Simulation summary

cubic Ta3CaSr4O12 (space group Im-3m, no. 229)
functional: r2SCAN
permittivity at 633 nm (ε1): 3.1
permittivity at 633 nm (ε2): 0.84

tetragonal Au4PtPd4 (space group I4/mmm, no. 139)
functional: r2SCAN
nearest neighbours (Pd–Au): 2.81 Å
nearest neighbours (Pd–Pt): 2.81 Å

orthorhombic Sn4Cu4Sc3 (space group Immm, no. 71)
functional: r2SCAN
unscreened plasma energy of free electrons: 3.03 eV
least unscreened plasma energy over polarisations: 2.32 eV
lowest plasmon: 14.24 eV
sunlight absorbed by an opaque piece: 48 %
daylight through a 10 nm film: 20 %
width of hyperbolic range: 0.00 eV

trigonal Mg2AtBr3 (space group P-3m1, no. 164)
functional: r2SCAN+rVV10 shifted to the HSE06 gap
refractive index at 589 nm (across c): 2.00
refractive index at 589 nm (along c): 1.98

Sc3Ru2PtGa3 (space group P-62m), 99Ru Mössbauer spectrum
functional: r2SCAN
isomer shift against Ru metal (Ru): -0.06 mm/s
quadrupole coupling (Ru): 0.44 mm/s
field gradient Vzz (Ru): 5.74 ×10²¹ V/m²
field gradient's asymmetry (Ru): 0.00

tetragonal Mn2LaSr2O7 (space group I4/mmm, no. 139)
functional: r2SCAN+U
electrons per atom (filled shells, La 5d): 1.1
band centre from the Fermi level (filled shells, La 5d): -4.24 eV
electrons per atom (filled shells, La 4f): 0.2
band centre from the Fermi level (filled shells, La 4f): -3.24 eV
electrons per atom (filled shells, Mn 3d): 4.9
band centre from the Fermi level (filled shells, Mn 3d): -4.76 eV

tetragonal Ga3Pt4ScCa2 (space group P-4m2, no. 115)
functional: r2SCAN
states at Fermi level with spin-orbit coupling: 0.40 per eV per atom

monoclinic Cu2Pt4Fe3 (space group C2/m, no. 12)
functional: r2SCAN
magnetisation: 1.03 T
spin polarisation at Fermi level: -38 %

hexagonal Cu6GeTaS8 (space group P63mc, no. 186)
functional: r2SCAN
mean Bader basin volume (Cu): 13.6 Å³
mean Bader basin volume (Ge): 13.6 Å³
mean Bader basin volume (Ta): 12.7 Å³
mean Bader basin volume (S): 24.4 Å³

tetragonal Rh3As2 (space group P-4m2, no. 115)
functional: r2SCAN
mean Bader basin volume (Rh): 15.9 Å³
mean Bader basin volume (As): 14.8 Å³

monoclinic PdMgBi2O6 (space group P21/c, no. 14)
functional: r2SCAN
shear modulus: 64.9 GPa
Young's modulus: 160 GPa
Poisson ratio: 0.23
density: 8.63 g/cm³
hydrostatic bulk modulus: 98.1 GPa
universal anisotropy index: 0.17

TlMoOI4 (space group C2)
functional: r2SCAN+U+rVV10
mean Bader charge (Tl): 0.60 e
mean Bader charge (Mo): 1.83 e
mean Bader charge (O): -0.95 e
mean Bader charge (I): -0.37 e